First-principles data

Tl3NSeS2 in Cm by LDA → energy of mixing from Tl3NSe3 and Tl3NS3 in the R3m structure -10.76 meV/atom